Calculated properties

LiNbO3-type zinc metastannate (space group R3c), under uniaxial strain of +1.5% in the [0001] direction by PBEsol (remark: doubtful) => ε(0) 17
HgP<sub>2</sub> (space group P6<sub>3</sub>/mmc) by BEEF-vdW (remark: doubtful: it relaxed to a cell whose proportions differ from the given one's by over 8%) => computed E<sub>g</sub>^dir 0.716 eV
Lu<sub>4</sub>O<sub>4</sub>HF<sub>3</sub> (space group Pm) by PBEsol => Hill shear modulus 64.85 GPa, VRH-averaged elastic modulus E 169.4 GPa, highest Γ-point phonon frequency of the simulation cell 1004 cm⁻¹, energy of mixing ΔE<sub>mix</sub> (reference states: LuOH and LuOF, both in space group R-3m) 7.468 meV/atom, polycrystalline Poisson's ratio ν (Hill average) 0.306, longitudinal wave speed c<sub>L</sub> in a polycrystal 4.979 km/s
Ni2B (space group I4/mcm), +2% biaxial strain in the (001) plane by rev-vdW-DF2 => mean density of states in a window of roughly ±0.2 eV centred on E<sub>F</sub> 0.672 states/eV per atom
ordered In<sub>0.75</sub>Al<sub>0.25</sub>As<sub>0.5</sub>Sb<sub>0.5</sub> (space group P3m1), uniaxial strain ∥ [0001]: +2%, transverse dimensions constant by GAM => computed E<sub>gap</sub> 0.0 eV
NaBeAs (space group P-6m2) by ωB97X => computed E<sub>gap</sub> 5.3 eV
ordered WGe<sub>0.25</sub>Si<sub>1.75</sub> (space group P4mm) by rev-vdW-DF2 => mean density of states in a window of roughly ±0.4 eV centred on E<sub>F</sub> 0.149 states/eV per atom
La<sub>3</sub>Zn<sub>2</sub>Si (space group Cmmm) by PET-OMat-S (machine-learned potential) => B<sub>0</sub> 51 GPa